Calculated properties

- an O vacancy with added 2 H near the interface of amorphous SiO2 on amorphous InGaZnO4 (model 2), 0.5 Å into the amorphous InGaZnO4 from interface 1: HSE (remark: one site in one model; one charge is only metastable; the glass itself may hold the carrier; includes a wider rearrangement of the stack; this method missed its lab check) (+2/0) charge transition level above the a-InGaZnO₄ VBM 2.99 eV
- N-on-O substitutional defect near the amorphous Al₂O₃/amorphous InGaZnO₄ heterointerface, d_int = 6.5 Å (in a-InGaZnO₄, from interface #1): HISS (remark: one site in one model; the glass itself may hold the carrier; includes a wider rearrangement of the stack; the same calculation in HSE06 missed its lab check) (+2/-1) charge transition level above the a-InGaZnO₄ VBM 2.94 eV